First-principles data

When CoMnSi2 in P21, No. 4 is calculated with r2SCAN meta-GGA, the largest atom-resolved magnetic moment is 1.79 μB, the magnetization is 0.54 T, the abs(P(EF)) is 68 % and the energy of the lowest non-ferromagnetic order relative to the ferromagnetic state is 17 meV per magnetic atom.

We ran r2SCAN meta-GGA on the (021) face of Cu5Ga2Pd in Pbam, No. 55 and found that its work function Φ is 4.60 eV.

When the (101) surface of TlV2SbO8 in Pnma is calculated with r2SCAN meta-GGA, the E_vac − E_CBM (semilocal DFT) is 4.02 eV and the ionization energy (IE) calculated with a semilocal XC functional is 7.49 eV.

When the (110) surface of Co2FeSi in Fm-3m is calculated with RPBE, the RPBE adsorption energy of H is -0.57 eV, the E_ads of CH3 (RPBE) is 0.68 eV and the ΔE(*H) − ΔE(*CH3) (GGA-RPBE) is -1.26 eV.

When Al7Cu24Pd in Imm2, No. 44 is calculated with r2SCAN meta-GGA, the modulus of rigidity is 55 GPa and the Young's modulus of elasticity is 147 GPa.

We ran r2SCAN meta-GGA on GaLaO6Te in P-31c, No. 163 and found that its density ρ is 5.96 g/cm^3, its formation energy with respect to competing phases is -32 meV/atom and its atomisation energy per atom is 5.14 eV per atom.

When the (121) surface of SrPd2In5 in Immm is calculated with r2SCAN meta-GGA, the work function Φ is 3.87 eV.

We ran r2SCAN meta-GGA on D022 TaNi3 in I4/mmm and found that its magnetic moment per atom is 0.00 μB/atom.

When AlFe4Ge in C2/m, No. 12 is calculated with r2SCAN meta-GGA, the density ρ is 7.20 g/cm^3, the formation energy with respect to competing phases is 39 meV/atom, the atomisation energy per atom is 4.46 eV per atom and the total density of states (TDOS) at EF is 0.42 per eV per atom.

When Al3Fe8 in R-3m, No. 166 is calculated with r2SCAN+rVV10, the density ρ is 6.61 g/cm^3, the formation energy with respect to competing phases is 59 meV/atom, the atomisation energy per atom is 4.74 eV per atom and the total density of states (TDOS) at EF is 1.04 per eV per atom.

We ran r2SCAN meta-GGA on Zr2RuGa3 in P63/mmc and found that its magnetic moment per atom is 0.13 μB/atom.

When Cu2S2SiTe2Zn in Fmm2, No. 42 is calculated with r2SCAN meta-GGA, the density ρ is 5.09 g/cm^3, the formation energy with respect to competing phases is 81 meV/atom and the atomisation energy per atom is 3.43 eV per atom.

When the (201) face of B2MoNb2 in P4/mbm, No. 127 is calculated with BEEF-vdW, on RPBE's structures, the BEEF-vdW hydrogen adsorption energy E_ads is -0.90 eV, the BEEF-vdW-computed energy of adsorption for CO is -1.81 eV and the BEEF-vdW adsorption energy difference E_ads(H) − E_ads(CO) is 0.91 eV.

When In8Sc7Se16Ti in C2/m, No. 12 is calculated with HSEsol, the magnetic moment per atom is 0.03 μB/atom.

When Cd2GeS4 in I-4 is calculated with HSE06 hybrid DFT, the calculated lowest direct bandgap is 2.80 eV and the calculated E_gap with SO coupling is 2.78 eV.

When CCrMo in P21/c, No. 14 (without spin polarization) is calculated with r2SCAN meta-GGA, the density ρ is 7.99 g/cm^3, the atomisation energy per atom is 5.57 eV per atom and the total density of states (TDOS) at EF is 0.723 per eV per atom.

We ran r2SCAN meta-GGA on the (110) face of manganese (Mn) in P4132, No. 213 and found that its surface energy per unit area is 1.84 J/m².

When NaCl-type indium monotelluride is calculated with r2SCAN+rVV10, the density ρ is 6.79 g/cm^3, the formation energy with respect to competing phases is 48 meV/atom, the atomisation energy per atom is 2.97 eV per atom and the total density of states (TDOS) at EF is 0.45 per eV per atom. Measurements on InTe (tetragonal, I4/mcm) find a density of 6.29 g/cm³.

We ran r2SCAN+rVV10 on CdSc2O4 in Fd-3m and found that its bulk modulus B0 is 160 GPa.

When Zr2Ge in I4/mcm is calculated with r2SCAN meta-GGA, the elongation of the Wulff polyhedron is 1, the flatness of the Wulff polyhedron is 1.07, the weighted surface energy of the Wulff shape is 1.953 J/m², the ΔEf (5 nm particle) is -0.500 eV per atom and the sphericity (Wulff construction) is 0.96.

When the (111) face of Ge6Os7Zr4 in Im-3m, No. 229 is calculated with RPBE, the non-dissociative N2 adsorption energy with the RPBE functional is -0.84 eV.

When B6O18RhSr6Y in R-3, No. 148 is calculated with r2SCAN meta-GGA, the V/N is 12.3 A^3/atom.

We ran r2SCAN+U on Cr8F48Hf7Sn in I4/mmm, No. 139 and found that its density ρ is 4.06 g/cm^3 and its formation energy with respect to competing phases is 71 meV/atom.

When Zr36TaGe17N18 in P-6m2 is calculated with r2SCAN, harmonic, the minimum optical phonon frequency at q = 0 (r2SCAN, imaginary given as negative) is 17 cm⁻¹, the highest zone-centre mode frequency from r²SCAN, neglecting LO–TO splitting is 523 cm⁻¹, the r2SCAN frequency of the softest cell-doubling mode (imaginary shown as negative) is -28 cm⁻¹, the most negative vibrational frequency with the r2SCAN meta-GGA (0 if all frequencies are real) is -28 cm⁻¹ and the highest frequency in the r²SCAN phonon dispersion is 523 cm⁻¹.